Simulation summary

* Sr4SnP (P4/mmm): DFT-r2SCAN Vzz at the P nucleus -0.03 ×10²¹ V/m²
* Zn3AuPtIrZr3 (No. 174), recoil-free γ-ray resonance absorption by iridium-193: DFT-r2SCAN Ir quadrupole splitting 6.09 mm/s, Vzz at the Ir nucleus 39.5 ×10²¹ V/m², EFG asymmetry parameter η at the Ir site 0.00
* orthorhombic magnesium germanium nitride (No. 33), Ge_N defect, crystallographic site 4a located at 0.1, 0.14, 0.41: r²SCAN with HSE06 band edges (remark: further charges may be stable) double donor level (2+/+) above Ev 0.91 eV
* Ir3NiHf4 (No. 139): DFT-r2SCAN EFG asymmetry parameter η at the Hf site 0.27, Vzz at the Ni nucleus -0.20 ×10²¹ V/m²
* NiHg2K2Br8 (No. 12): r²SCAN+U+rVV10 number of electrons in occupied 3p states per K atom 6.0, DOS-weighted average of E − E_VBM over occupied K 3p states -12.48 eV, number of electrons in occupied 5d states per Hg atom 9.9, DOS-weighted average of E − E_VBM over occupied Hg 5d states -6.31 eV, number of electrons in occupied 3d states per Ni atom 8.3, DOS-weighted average of E − E_VBM over occupied Ni 3d states -3.77 eV
* amorphous Bi60Te40 oxide: DFT-r2SCAN (remark: a learned potential made the glass) static dielectric constant 29.014
* Sr6Sc2Al4O15 (C2), Fe on Sc's site: r²SCAN with HSE06 band edges double donor level (2+/+) above Ev 0.57 eV
* Ga4Ir2CoCa (No. 166), recoil-free γ-ray resonance absorption by iridium-193: DFT-r2SCAN Ir quadrupole splitting -0.35 mm/s, Vzz at the Ir nucleus -2.05 ×10²¹ V/m², EFG asymmetry parameter η at the Ir site 0.78
* MgSe2O7 (No. 2), calculated at 300 K: DFT-r2SCAN phononic part of the thermal conductivity for heat flow along the crystallographic a axis 2.9 W/m-K, phonon thermal conductivity along b 2.5 W/m-K, phonon thermal conductivity parallel to c 1.7 W/m-K
* YRu2IrB (P4/mmm), 193Ir Mössbauer spectrum: DFT-r2SCAN Ir quadrupole splitting -3.78 mm/s, Vzz at the Ir nucleus -24.5 ×10²¹ V/m², EFG asymmetry parameter η at the Ir site 0.00
* NiRhCuZn (F-43m): DFT-r2SCAN spin wave stiffness D 411 meV Å², Aex 2.1 pJ/m
* Os2CoBa4O12 (No. 166): r²SCAN+U Vzz at the Os nucleus -7.18 ×10²¹ V/m², EFG asymmetry parameter η at the Os site 0.00